DFT results

Ag3PaO4 (C2/m) by r²SCAN => net magnetic moment μ 0.00 Bohr magnetons per atom
InVO4 (Cmcm) by HSEsol => net magnetic moment μ 0.00 Bohr magnetons per atom
Ca9Cd2CoZr12O36 (P1) by r²SCAN (remark: the magnetic order is undecided) => net magnetic moment μ 0.05 Bohr magnetons per atom
HgIn2GaSnP5 (C222_1) by r2SCAN+rVV10 => net magnetic moment μ 0.00 Bohr magnetons per atom
CsSc10Te12 (P2_1/m) by r²SCAN => net magnetic moment μ 0.00 Bohr magnetons per atom
Ir3O (P-3) by SCAN (remark: the magnetic order is undecided) => net magnetic moment μ 0.11 Bohr magnetons per atom
Lu6Nb3C8 (P1) by r²SCAN => net magnetic moment μ 0.05 Bohr magnetons per atom
Cu5Sb4Te5 (R3m) by r²SCAN => net magnetic moment μ 0.00 Bohr magnetons per atom